- Al3Rh4Ti in P4/mmm: DFT-PBEsol (remark: without LO-TO splitting) ω_max(Γ) 374 cm-1